First-principles data

At the PET-MAD-S 1.6 (machine-learned potential) level, Pb6GeSn5 (P3m1) shows an elastic tensor component C44 of 11.51 GPa, a Poisson's ratio from the Hill-averaged bulk and shear moduli of 0.330, a speed of sound (longitudinal, polycrystalline) of 2.806 km s⁻¹, a shear sound speed (polycrystalline) of 1.413 km s⁻¹ and a Debye characteristic temperature from elastic data of 141.1 K. According to PET-OMat-S (machine-learned potential), Mg4PtZnGe2 (P-6m2) has an elastic tensor component C44 of 27.43 GPa, a Poisson's ratio from the Hill-averaged bulk and shear moduli of 0.328, a speed of sound (longitudinal, polycrystalline) of 4.299 km s⁻¹, a shear sound speed (polycrystalline) of 2.176 km s⁻¹ and a Debye characteristic temperature from elastic data of 273.5 K. At the SevenNet-0 (machine-learned potential) level, Ag3Zn2Mg3 (P-62m) shows an elastic tensor component C44 of 23.69 GPa, a Poisson's ratio from the Hill-averaged bulk and shear moduli of 0.355, a speed of sound (longitudinal, polycrystalline) of 3.792 km s⁻¹, a shear sound speed (polycrystalline) of 1.799 km s⁻¹ and a Debye characteristic temperature from elastic data of 228.0 K. According to PET-MAD-S 1.6 (machine-learned potential), Al2GaIn2N5 (I-4m2) has an elastic tensor component C44 of 123.4 GPa, a Poisson's ratio from the Hill-averaged bulk and shear moduli of 0.281, a HV (empirical estimate) of 13.44 GPa, a speed of sound (longitudinal, polycrystalline) of 7.217 km s⁻¹, a shear sound speed (polycrystalline) of 3.981 km s⁻¹ and a Debye characteristic temperature from elastic data of 568.8 K. According to DFT-LDA, Tl2MgSe4 (R-3m) has an elastic tensor component C44 of 10.79 GPa and a Poisson's ratio from the Hill-averaged bulk and shear moduli of 0.358. At the SevenNet-l3i5 (machine-learned potential) level, ZnNi2Ga (P4/mmm) (remark: doubtful: it relaxed to a cell whose proportions differ from the given one's by over 8%) shows an elastic tensor component C44 of 57.54 GPa and a Poisson's ratio from the Hill-averaged bulk and shear moduli of 0.379. At the PET-OMat-S (machine-learned potential) level, LaPd3Au2 (P6/mmm) shows an elastic tensor component C44 of 37.57 GPa, a Poisson's ratio from the Hill-averaged bulk and shear moduli of 0.331, a speed of sound (longitudinal, polycrystalline) of 3.888 km s⁻¹, a shear sound speed (polycrystalline) of 1.956 km s⁻¹ and a Debye characteristic temperature from elastic data of 241.2 K. At the HSE06 hybrid DFT level, CuGaGe (F-43m) shows an elastic tensor component C44 of 33.31 GPa, a Poisson's ratio from the Hill-averaged bulk and shear moduli of 0.365, a speed of sound (longitudinal, polycrystalline) of 4.183 km s⁻¹, a shear sound speed (polycrystalline) of 1.929 km s⁻¹ and a Debye characteristic temperature from elastic data of 253.7 K. According to PET-OMAD-S (machine-learned potential), AlGaIn2P4 (P-4m2) has an elastic tensor component C44 of 44.44 GPa, a Poisson's ratio from the Hill-averaged bulk and shear moduli of 0.296, a HV (empirical estimate) of 5.139 GPa, a speed of sound (longitudinal, polycrystalline) of 5.345 km s⁻¹, a shear sound speed (polycrystalline) of 2.877 km s⁻¹ and a Debye characteristic temperature from elastic data of 337.6 K. At the PET-OMAD-S (machine-learned potential) level, Rh2MoW (I4/mmm) shows an elastic tensor component C44 of 171.4 GPa, a Poisson's ratio from the Hill-averaged bulk and shear moduli of 0.273, a speed of sound (longitudinal, polycrystalline) of 5.686 km s⁻¹, a shear sound speed (polycrystalline) of 3.177 km s⁻¹ and a Debye characteristic temperature from elastic data of 433.5 K. At the GGA-PBEsol level, HgGaSbTe (R3m) shows an elastic tensor component C44 of 19.26 GPa, a Poisson's ratio from the Hill-averaged bulk and shear moduli of 0.301, a speed of sound (longitudinal, polycrystalline) of 3.278 km s⁻¹, a shear sound speed (polycrystalline) of 1.749 km s⁻¹ and a Debye characteristic temperature from elastic data of 184.6 K. According to MACE-MPA-0 (machine-learned potential), MoSi4C5 (P3m1) has an elastic tensor component C44 of 81.67 GPa, a Poisson's ratio from the Hill-averaged bulk and shear moduli of 0.258, a speed of sound (longitudinal, polycrystalline) of 9.152 km s⁻¹, a shear sound speed (polycrystalline) of 5.230 km s⁻¹ and a Debye characteristic temperature from elastic data of 779.1 K. According to SevenNet-0 (machine-learned potential), Bi2TlAl (I-42d) has an elastic tensor component C44 of 12.97 GPa, a Poisson's ratio from the Hill-averaged bulk and shear moduli of 0.371, a speed of sound (longitudinal, polycrystalline) of 2.405 km s⁻¹, a shear sound speed (polycrystalline) of 1.090 km s⁻¹ and a Debye characteristic temperature from elastic data of 108.3 K. According to PET-OMAD-S (machine-learned potential), Zn2Cd2Se3Te (R3m) has an elastic tensor component C44 of 16.17 GPa, a Poisson's ratio from the Hill-averaged bulk and shear moduli of 0.341, a speed of sound (longitudinal, polycrystalline) of 3.730 km s⁻¹, a shear sound speed (polycrystalline) of 1.833 km s⁻¹ and a Debye characteristic temperature from elastic data of 205.2 K. According to PET-MAD-S 1.6 (machine-learned potential), LiBa2 (I4/mcm) has an elastic tensor component C44 of 8.28 GPa, a Poisson's ratio from the Hill-averaged bulk and shear moduli of 0.199, a speed of sound (longitudinal, polycrystalline) of 2.373 km s⁻¹, a shear sound speed (polycrystalline) of 1.454 km s⁻¹ and a Debye characteristic temperature from elastic data of 129.6 K. At the HSE06 hybrid DFT level, YRu (Pm-3m) shows an elastic tensor component C44 of 41.28 GPa, a Poisson's ratio from the Hill-averaged bulk and shear moduli of 0.304, a speed of sound (longitudinal, polycrystalline) of 4.856 km s⁻¹, a shear sound speed (polycrystalline) of 2.578 km s⁻¹ and a Debye characteristic temperature from elastic data of 319.4 K.